First-principles data

According to PBEsol+D3(BJ), monoclinic magnesium cadmium mercury sulfide (Mg2CdHg3S6) (space group Cm) (remark: doubtful: it includes the strain energy of another functional's geometry) has an alloy formation enthalpy from the R3m parent compounds CdHgS2 and MgHgS2 of 1.410 meV per atom.